Calculated properties

Compound  Space group  Method  Remark  ΔE_mix vs. P-62m Ti₃Cu₂In₃ and P-62m Ti₃Cu₂Pb₃ [meV per atom]
Ti₆Cu₄In₅Pb  Amm2  r2SCAN+rVV10  doubtful: the cell and its end members may not have kept one structure  -6.418
Ti₆Cu₄InPb₅  Amm2  HSE06  doubtful: the cell and its end members may not have kept one structure  8.383